First-principles data

crystal, symmetry, case, method, remark, substitutional energy [eV]
thortveitite (scandium disilicate), "C2/m, #12", "point defect Er_Sc, 1/8 substitution", GGA-PBEsol, -, 0.35
tetragonal Hf3VIr12, "P4/mmm, #123", "point defect Pd_Ir (site 2 of 5), 1/24 substitution", r²SCAN+SOC, doubtful: it includes the strain energy of another functional's geometry, 0.58
tungsten, -, "point defect Ce_W, 1/32 substitution", r2SCAN meta-GGA, -, 2.91
K5PdO2Br, P4/mmm, "Ca substituting for K (10-fold site), 1 in 20", r2SCAN meta-GGA, -, -0.56
tetragonal LaYIn6, "P4/mmm, #123", "point defect K_La, 1/4 substitution", HSE06 hybrid DFT, -, 2.70
hexagonal ScNbC2, "P63/mmc, #194", "point defect W_Sc, 1/8 substitution", r2SCAN meta-GGA, -, 0.76
magnesium metagermanate ilmenite, -, "point defect W_Mg, 1/8 substitution", GGA-PBEsol, -, 7.30
stannite Cu2CdSnSe4, I-42m, "Bi substituting for Sn, 1 in 4", r²SCAN+D3(BJ)-ATM, -, 1.07
tetragonal yttrium dicarbide, -, "point defect O_C, 1/16 substitution", SevenNet-0 (machine-learned potential), -, -2.65
Ta2GaC MAX phase, P63/mmc, "Sn substituting for Ga, 1 in 8", PET-OMat-S (machine-learned potential), -, 0.67
orthorhombic Pt2PdGe, "Fmmm, #69", "point defect Sn_Ge, 1/8 substitution", SevenNet-0 (machine-learned potential), -, -0.01
Ti5Ge3, P63/mcm, "Cu substituting for Ge, 1 in 12", DFT-LDA, doubtful: it includes the strain energy of another functional's geometry, 2.17
tetragonal Cd2GeSiP4, "I-4, #82", "point defect Sn_P, 1/20 substitution", SOGGA, doubtful: it includes the strain energy of another functional's geometry, 1.61
Pt2Se3Te, C2/m, "Sb substituting for Pt (next to 5 Se and 1 Te), 1 in 12", optB88-vdW, doubtful: it includes the strain energy of another functional's geometry, 0.83
tetragonal BaPdSi3, "I4mm, #107", "point defect Bi_Si (5-fold site), 1/15 substitution", HSE06 hybrid DFT, -, 0.21
rhombohedral Y5Hf3As8, "R-3m, #166", "point defect P_As (next to 3 Hf and 3 Y), 1/16 substitution", TM, doubtful: it includes the strain energy of another functional's geometry, -0.26
2H-tungsten disulfide, "P63/mmc, #194", "point defect Si_S, 1/16 substitution", rev-vdW-DF2, doubtful: it includes the strain energy of another functional's geometry, 3.73
monoclinic ordered Sn0.2Si0.8, "Cm, #8", "point defect Ge_Si (site 2 of 5), 1/24 substitution", BLYP, doubtful: it includes the strain energy of another functional's geometry, 0.06
tetragonal Rb2TeO2F4, "I4/m, #87", "point defect Cs_Rb, 1/8 substitution", MACE-MPA-0 (machine-learned potential), -, -0.05
hexagonal CaSb, "P-62m, #189", "point defect Si_Sb (site 2 of 2), 1/18 substitution", r2SCAN meta-GGA, -, 1.90
Sr5Tl3, Fmmm, "Ga substituting for Tl (10-fold site), 1 in 12", HSE06 hybrid DFT, -, 0.44
rhombohedral Sc4PdNi2Cu, "R-3m, #166", "point defect Cd_Pd, 1/4 substitution", r2SCAN meta-GGA, -, 1.64
NbRu2Al, Fm-3m, "Bi substituting for Nb, 1 in 8", PET-MAD-S 1.6 (machine-learned potential), -, 2.96
monoclinic ordered PdSe0.5S1.5, "P21, #4", "point defect Bi_Se, 1/4 substitution", MACE-MPA-0 (machine-learned potential), doubtful: it includes the strain energy of another functional's geometry, 0.51